Simulation summary

compound & space group & system & theory & remark & result \\
\hline
LiLaAu$_{4}$Ge$_{4}$ & P4mm & - & DFT (r2SCAN) & doubtful: it includes the strain energy of another functional's geometry & formation energy -0.36 eV/atom \\
BVC2 & P3m1 & - & PET-OMat-S (machine-learned potential) & without LO-TO splitting & highest zone-center phonon frequency 842 cm-1 \\
CuPb$_{4}$P$_{3}$ & P$\bar{6}$m2 & at 1 GPa & DFT-PBEsol & - & density of states within about 0.2 eV of the Fermi level 0.592 states/eV per atom \\
aluminum nitride (AlN) & F$\bar{4}$3m & - & revPBE+D3(BJ) & doubtful: it includes the strain energy of another functional's geometry & energy relative to the wurtzite structure 22.49 meV/atom \\